DFT results

Bi3AsO7 (P-1, #2) was studied in r2SCAN shifted to the HSE06 gap, where its refractive index at 589 nm for light polarized at 23° to a equals 2.33, its index of refraction at 43° to the b-axis for a wavelength of 589 nm equals 2.37 and its 589 nm refractive index for polarization 7° off the c-axis equals 2.43.
Within r2SCAN+rVV10 shifted to the HSE06 gap, C4H12CoN2O6S2 (P21/c) is found to have a refractive index along the b axis at 589 nm of 1.58, a refractive index at 589 nm for light polarized at 28° to a of 1.60 and a 589 nm refractive index for polarization 11° off the c-axis of 1.61.
C-type InP3O9 (Cc) was studied in r2SCAN shifted to the HSE06 gap, where its refractive index along the b axis at 589 nm equals 1.59, its 589 nm refractive index for polarization 53° off the c-axis equals 1.59 and its refractive index at 589 nm for light polarized at 16° to a equals 1.60.
Within r2SCAN shifted to the HSE06 gap, Pd2PuO6 (P-31m) is found to have an ordinary refractive index at 589 nm of 3.06 and a refractive index at 589 nm for light polarized along c of 3.09.
MoTl2I4Cl2 (P-1, #2) was studied in r2SCAN+U+rVV10 shifted to the HSE06 gap, where its refractive index at 589 nm for light polarized at 38° to a equals 1.19, its index of refraction at 30° to the b-axis for a wavelength of 589 nm equals 2.49 and its 589 nm refractive index for polarization 48° off the c-axis equals 2.59.
Within r2SCAN shifted to the HSE06 gap, Al2BiS4 (P4/nnc, #126) is found to have an ordinary refractive index at 589 nm of 2.67 and a refractive index at 589 nm for light polarized along c of 2.58.
Experiment gives BAsO4 (I-4) a refractive index of 1.681 (at 589 nm, in the basal plane) and a refractive index of 1.69 (at 589 nm, along c). Within r2SCAN shifted to the HSE06 gap, cristobalite-type BAsO4 (I-4, #82) is found to have an ordinary refractive index at 589 nm of 1.70 and a refractive index at 589 nm for light polarized along c of 1.67.
Na6CrP4 (P63mc) was studied in r2SCAN shifted to the HSE06 gap, where its ordinary refractive index at 589 nm equals 2.47 and its refractive index at 589 nm for light polarized along c equals 2.17.
PuCdCsS3 (Cmcm, #63) was studied in r2SCAN+rVV10 shifted to the HSE06 gap, where its index of refraction along a at a wavelength of 589 nm equals 2.26, its refractive index along the b axis at 589 nm equals 2.07 and its refractive index at 589 nm for light polarized along c equals 2.22.
PaLaSr2N4 (P2/m, #10) was studied in r2SCAN shifted to the HSE06 gap, where its refractive index (589 nm, nearly ⊥ bc plane) equals 2.73, its refractive index along the b axis at 589 nm equals 2.94 and its 589 nm refractive index for polarization 8° off the c-axis equals 2.97.
ZrPm3Li3Se8 (R-3m, #166) was studied in r2SCAN+rVV10 shifted to the HSE06 gap, where its ordinary refractive index at 589 nm equals 3.04 and its refractive index at 589 nm for light polarized along c equals 2.75.
VRbCsSe3 (C2/m, #12) was studied in r2SCAN+rVV10 shifted to the HSE06 gap, where its refractive index along the b axis at 589 nm equals 2.04, its refractive index at 589 nm for light polarized at 14° to a equals 2.30 and its 589 nm refractive index for polarization 51° off the c-axis equals 2.44.